DFT results

Q: What does PW6B95-D3(BJ)//ωB97X-D3(BJ) give for the reactant-side complex (gas-phase ligand exchange, Si(CH3)(OCH3)3 + Al(CH3)3 → Si(CH3)2(OCH3)2 + Al(CH3O)(CH3)2) (spin multiplicity 1) (remark: not checked against measurements)?
A: The relative enthalpy at 298 K (vs. separated reactants) is -81.9 kJ/mol.

Q: What does RPBE on r2SCAN geometries give for the recoil ejection of Cu from the surface of F/Cu(111) at a coverage of 9.1 atoms/nm² (Cu launched straight out along the surface normal, 9×Cu-Cu + 2×Cu-F bonds, 1.33 Å under the highest atom, A = 0.66 nm², T = 0 K) (remark: the same calculation in r2SCAN missed its lab check on differences between elements' cohesive energies)?
A: The energy required to fully detach neutral Cu without re-optimisation of any atomic positions is 3.21 eV.

Q: What does DFT-r2SCAN give for Se-site N in the core of the 30° Se-core Shockley partial in ZnSe [F-43m] (b = (1/6)⟨112⟩, line along ⟨110⟩, gliding on (111), most stable core structure found, 16.0 Å of dislocation line per defect) (remark: not checked against measurements; includes the potential of a charged line, which depends on the cell)?
A: The (+1/-1) transition level above the bulk valence band maximum for the defect at the dislocation core is 0.97 eV.

Q: What does HSE06 on r2SCAN geometries give for the recoil ejection of H from the surface of GaN(10-10) with F on all top-layer Ga sites and H on all top-layer N sites, one atom per site (PKA: H with 1 H–N bond to the surface, depth from topmost atom: 0.65 Å, direction: outward normal, cell: 0.99 nm², temperature: 0 K) (remark: not checked against measurements)?
A: The energy required to fully detach neutral H without re-optimisation of any atomic positions is 5.25 eV.

Q: What does HSE06 ΔSCF on r2SCAN+rVV10 geometries give for a Cl atom (bonded to 2 Zn of the surface; accepting an H bond from O) of reacted HCl (split into Cl (on Zn) and H (on O)) on hydroxylated wurtzite ZnO(0001) (5.6 bridging OH/nm²) (adsorbed at an areal density of 0.92/nm²) (remark: its lab check passed, but had no case like this; the slab has an unscreened polarization field; the slab's own field lowers the top's lines by roughly 0.2 eV against the substrate's; other products may be lower)?
A: The binding energy Eb of the chlorine 2p3/2 level with respect to the vacuum level of the surface without adsorbates (calibrated to one measured line) is 201.87 eV.

Q: What does DFT-HSE06 give for La,Mo-codoped polar orthorhombic Hf0.5Zr0.5O2 (Pca2₁) with 12.5% La and 6.25% Mo on the cation sites (fully relaxed Hf13Zr13La4Mo2O64 supercell, one special quasi-random structure) (remark: not checked against measurements; the polar phase is strongly distorted)?
A: The a-axis lattice parameter is 5.402 angstrom, the b-axis length is 5.129 angstrom and the lattice constant c is 5.156 angstrom.

Q: What does rev-vdW-DF2//r2SCAN+rVV10 give for the reaction InCH3(g) → InCH3* (adsorption of a growth species) on clean InP(110) (1.47 nm² cell) (remark: not checked against measurements)?
A: The energy of adsorption (negative when energetically favourable) is -1.67 eV.

Q: What does LAK ΔSCF on r2SCAN geometries give for a Ga atom (with a share of the trapped electrons; neighbours O at 1.85, 1.94, 2.01 and 2.19 Å; nearest metal Ga at 2.49 Å; 1.51 Å from the defect) at an O vacancy (charge 0; the missing O was bonded to 3 Ga; nearest metals Ga at 1.5 Å, Ga at 1.5 Å, Ga at 2.0 Å, Ga at 3.2 Å and Zn at 3.3 Å) in Ga-Zn-O in the amorphous phase (Ga:Zn at. ratio 5:1) (remark: not checked against measurements; a learned potential made the glass)?
A: The Ga 2p core-level shift (CLS) from the mean Ga binding energy in the pristine film is -0.75 eV.

Q: What does PBEsol ΔSCF on r2SCAN+rVV10 geometries give for a Si atom (in HISi; bonded to H and I, and to 2 O of the surface) of reacted SiH2I2 (split into H3IO2Si (with H2O2 from the slab, with no bond to the surface), H (on Ge) and I (on Ge)) on Ge(100)-(2×1) with every dimer capped by one OH and one H, the OH groups aligned on one side of the row (adsorbed at an areal density of 0.78/nm²) (remark: not checked against measurements; other products may be lower)?
A: The Si 2p3/2 core-level shift relative to Si bonded to 2 H and 2 I in gas-phase SiH2I2 is -1.30 eV.

Task: estimate the B3LYP-D4/C-PCM with no outer waters result for the uncharged aqueous species [Cu(H2PO2)(H2O)2] (distorted T-shaped, singlet, ligand bound by 1 O; ligand, in any protonation state: hypophosphite).
Answer: O–H bond length of the H with the most positive partial charge 0.971 angstrom, zero-point vibrational energy 199.9 kJ/mol and coordination number of copper 3

Task: estimate the LDA on r2SCAN+rVV10 geometries result for a free-standing (010) slab of polar orthorhombic (Pca21) HfO2 with 6 cation layers (polar axis along c, 2 O per surface replaced by 2 F each, per 26 Å² cell) (remark: not checked against measurements; the bare film is only metastable; it may have no barrier to the lower form; only metastable).
Answer: surface reaction energy for HF on the bare film, per O swapped for 2 F with H2O eliminated (negative if downhill) -2.655 eV

Q: What does rev-vdW-DF2 give for Zn(C2H5)2 adsorbed on a (111) rhodium surface already carrying 1.9 acetylacetonate groups per square nanometer (1.57 nm² cell, acac: acetylacetonate) (remark: an adsorbed state may be short-lived; only a state on top of the layer, and a chemisorbed one may have been missed; it may split as it lands)?
A: The total net Bader charge summed over the adsorbate atoms is 0.01 e, the change in work function due to adsorption is 0.15 eV and the highest-frequency harmonic mode of the adsorbate is 2989 cm-1.